Simulation summary

Na2CsI3 (#71) by r2SCAN+rVV10 => calculated band gap 4.13 eV
BaSrH3Br (P3m1) by r2SCAN shifted to the HSE06 gap => refractive index at long wavelengths 1.97, electronic permittivity 3.89, refractive index at 589 nm 2.05, birefringence at long wavelengths 0.055, birefringence at 589 nm 0.077, Abbe number 16
C22H28CoN2O10 (P-1) by r2SCAN+rVV10 => shear modulus 5.1 GPa, Young's modulus 13.7 GPa, Poisson ratio 0.34, density 1.56 g/cm³, hydrostatic bulk modulus 13.7 GPa, universal anisotropy index 3.0
Ir5ScY4 (#123) by DFT-r2SCAN => elastic constant (C11) 202 GPa, elastic constant (C12) 95.3 GPa, elastic constant (C13) 130 GPa, elastic constant (C33) 204 GPa, elastic constant (C44) 62.2 GPa, elastic constant (C66) 57.9 GPa
hieratite (K2SiF6) by r2SCAN with spin–orbit coupling => valence split off energy 0.033 eV, valence spin splitting 0.00 meV, valence spin splitting coefficient α 0.00 eV Å, conduction spin splitting 0.00 meV, conduction spin splitting coefficient α 0.00 eV Å
Cd2PbCl6 (#162) by r2SCAN+rVV10 shifted to the HSE06 gap => refractive index at long wavelengths 1.93, electronic permittivity 3.73, refractive index at 589 nm 1.99, birefringence at long wavelengths 0.013, birefringence at 589 nm 0.013, Abbe number 25
KCaBe2B2O6F (#163) by r2SCAN with spin–orbit coupling => valence spin splitting 0.00 meV, valence spin splitting coefficient α 0.00 eV Å, conduction spin splitting 0.00 meV, conduction spin splitting coefficient α 0.00 eV Å
In4Y2LaCa (#166) by DFT-r2SCAN => colour CIELAB (L*) 83, colour CIELAB (a*) -2, colour CIELAB (b*) 0.00, colour CIELAB (C*) 2